rev-vdW-DF2 gives Zn(C2H5) adsorbed on Rh(111) a shortest Zn-Rh distance (adsorbate Zn, surface Rh) of 2.59 Å, an adsorbate Zn–C bond length of 1.98 Å, an adsorbate C–H bond length of 1.10 Å and a r(C–C) within the adsorbate of 1.53 Å.